Simulation summary

CHCCHCHCHC(ads) → CCHCHCHC(ads) + CH(ads) on Cu(111); RPBE//rev-vdW-DF2; activation energy (Ea) relative to the adsorbed reactant state 1.86 eV
reaction Rh(C2H4)2(Cp)* → Rh(C2H4)(Cp)* + C2H4* on Rh(111); rev-vdW-DF2 (remark: a lower path, on which other bonds change too, may exist); rhodium-carbon distance in the activated complex (bond being broken) 2.64 Å; ν‡ (magnitude of the imaginary frequency, fixed slab) 42 cm^-1; q_ads(TS), net Bader charge 0.09 e; ZPE correction to Ea,fwd -0.08 eV
wurtzite GaN (101̄0) slab model (space group P63mc, 6 cation layers, no substrate), 2×1 surface unit cell, area 33 Å², H₂O adsorbed on both sides, 1 on each; r²SCAN+rVV10 (remark: not checked against measurements); excess energy over bulk wurtzite (space group P63mc) and isolated H₂O at 0 K 134.9 meV per cation
interstitial Cl in amorphous In-Ga-Zn oxide (In:Ga:Zn = 4:2:3), mean over sites, Fermi level at the conduction band minimum, against ½Cl2; HISS (remark: a learned potential made the glass; not checked against measurements); formation energy in charge state -1 -1.28 eV
Ba7Al4Ge9 (space group Fmm2), r2SCAN structure, axes c < a < b; HSE06; Sharvin conductance per unit area through the (111) plane 0.143 ×10¹⁵ S/m²
the aqueous cleavage of the Si-O bond of SiF2-O in the ring SiF2O(SiH2O) (a cluster model of strained SiO2) by F⁻, 3 further explicit waters, etchant at 1 mol/L, associative path; ωB97M-V/C-PCM//B3LYP-D4 (remark: this method missed its lab check; rough, as its top isn't a saddle); ΔG‡ at 25 °C (maximum rise in G from the reactants or any prior minimum) 43.8 kJ mol⁻¹; decadic logarithm of the Eyring–Polanyi rate per bond in s⁻¹ at 25 °C with etchant at 1 mol dm⁻³ 5.1
missing O atom with F added, near the boundary of amorphous HfO₂ on amorphous In₂O₃, 6.5 Å into the a-In₂O₃ from interface 1; HSE06 (remark: one site in one model; a lower structure may be missing; not checked against measurements); binding energy of F relative to a free F atom (positive if bound), Fermi level at the VBM of amorphous In₂O₃ 3.14 eV; binding energy with respect to atomic F (positive = exothermic binding) at EF = EV + Eg/2 of amorphous In₂O₃ 4.16 eV; dissociation energy for release of a free F atom, EF = E_CBM of a-In₂O₃ 5.18 eV
SnCl₄ adsorption complex on OH-covered amorphous SiO₂, with 4.1 OH groups/nm², intact molecule, surface coverage 0.69 nm^-2; r²SCAN+rVV10 (remark: one small patch, and a learned potential made the glass; the surface is metastable, as it has a lower form); net QTAIM charge of the adsorbate 0.02 e; VL shift upon adsorption 0.05 eV
adsorbate-free β-Si₃N₄(0001), surface Si atom (bonded to 3 N, and to Cl of the adsorbate; 0.3 Å below the adsorbate-free surface's top heavy atom; one of 3 alike) beside intact adsorbed ZrCl4, adsorbed at a surface density of 0.67 × 10¹⁴ per cm²; r²SCAN ΔSCF on r²SCAN+rVV10 geometries (remark: its lab check passed, but had no case like this; the surface is metastable, as it has a lower form); BE(Si 2p3/2) relative to E_vac of the surface prior to adsorption (single-line experimental calibration) 107.57 eV; Si 2p3/2 core-level shift with respect to the substrate line 0.77 eV; ΔBE_initial(Si 2p3/2) vs. substrate peak 0.82 eV; final-state component of the Si 2p3/2 CLS (referenced to the substrate line) -0.05 eV
clean C54-TiSi₂(001), reaction Ru(tmm)(CO)3 → Ru(tmm)(CO)2* + CO* (Ru(tmm)(CO)3 = tricarbonyl(trimethylenemethane)ruthenium) at a full inhibitor layer of pyridine (bound by pyridine → C5H4N* + H*; 3.8 per nm²), 1.57 nm² supercell; optB88-vdW//r²SCAN+rVV10 (remark: not checked against measurements; the slab has a lower form); reaction energy to the adsorbed products, relative to the separated reactants -0.48 eV
the gas-phase reaction MoCp(CO)2(NO) → Mo(CO)2(NO) + Cp; a collision-limit estimate on r²SCAN-D4//PBE0-D3(BJ) (remark: not checked against measurements); log10 k∞ (s⁻¹), upper bound, 200 °C -31.0; log10 k∞ (s⁻¹), upper bound, 300 °C -21.9; log10 k∞ (s⁻¹), upper bound, 400 °C -15.5
180° polarization domain wall with (100) as its wall plane in ferroelectric tetragonal BaTiO₃, equibiaxial strain of -1.5% transverse to the polar axis; PBEsol (remark: not checked against measurements); wall energy 17.8 mJ/m²; Ea for one-step motion of the whole domain wall, per unit area 68.7 mJ/m²; polarization difference across the domain wall 86.8 μC/cm²